formula	symmetry	case	theory	remark	result
monoclinic hafnium(IV) oxide	P2_1/c	Ti–O defect pair (Ti_Hf–O_i), net charge +2 e	r2SCAN	such values missed their lab check, which had only other elements; the frozen core may make Hf's shifts 10 to 20% too large	ΔE_B(Hf 4f) w.r.t. perfect bulk (initial-state approx., 1 atom, 3.1 Å from defect center) 0.58 eV; ΔE_B(Hf 4f) w.r.t. perfect bulk (initial-state approx., 1 atom, 3.3 Å from defect center) 0.62 eV; ΔE_B(Hf 4f) w.r.t. perfect bulk (initial-state approx., 1 atom, 3.5 Å from defect center) 0.63 eV; ΔE_B(Hf 4f) w.r.t. perfect bulk (initial-state approx., 1 atom, 3.7 Å from defect center) 0.41 eV
HfZrO4	Pc	Al on Zr's site next to F on O's site, polar orthorhombic phase, Hf and Zr in alternate (001) planes, charge 0, on the O site with 2 Zr at 2.04 to 2.16 Å and 1 Hf at 2.13 Å	r2SCAN	such values missed their lab check, which had only other elements; the frozen core may make Hf's shifts 10 to 20% too large	ΔE_B(Hf 4f) w.r.t. perfect bulk (initial-state approx., 1 atom, 3.1 Å from defect center) 0.22 eV; ΔE_B(Hf 4f) w.r.t. perfect bulk (initial-state approx., 1 atom, 3.7 Å from defect center) -0.24 eV
zircon-type hafnium(IV) silicate	-	La-on-Hf substitution, net charge -1 e	r2SCAN	such values missed their lab check, which had only other elements; the frozen core may make Hf's shifts 10 to 20% too large	Hf 4f core-electron binding energy shift ΔCEBE referenced to defect-free bulk (initial-state model, mean of 4 atoms at a distance of 3.6 Å from the defect centre) -0.32 eV